We ran HISS on the In-F pair (In_Hf–F_O) in monoclinic hafnia [P21/c] (at the O site with 3 Hf neighbors (average distance 2.08 Å), spin moment 1 μB in the +1 charge state and 0 μB in the 0 charge state) (remark: the host itself traps this carrier about as well; this method missed its lab check) and found that its (+1/0) charge transition level above the VBM is 0.87 eV and its donor ionization energy (+1/0) is 5.70 eV.